{"compound": "hydroxylated monoclinic HfO2(-111), with 2.3 terminal OH and 2.3 bridging OH per nm²", "system": "band of the bend of OH bonded to two Hf (the higher in wavenumber of 2 such; 3 modes per cell) at the reacting site before the step O-H* + TiCl4 → O-TiCl3* + HCl, 1.3 nm² cell", "method": "GGA-PBEsol", "remark": "such values missed their lab check in r2SCAN+rVV10", "intensity-weighted band center in the harmonic approximation [cm-1]": 1136}
{"compound": "Q³ α-cristobalite SiO2(101) surface (4.9 SiOH nm⁻²)", "system": "band of the bend of OH bonded to Si (mixed with the Si-O stretch of OH bonded to Si; 2 modes per cell) at the reacting site before the step O-SiMe3* + ZnEt2 → O-ZnEt* + SiMe3Et (earlier: SiMe3(NMe2) binds at O-H and loses NMe2 as HNMe2), cell area 1.6 nm²", "method": "r2SCAN+rVV10", "remark": "such values missed their lab check in r2SCAN+rVV10", "intensity-weighted band center in the harmonic approximation [cm-1]": 900}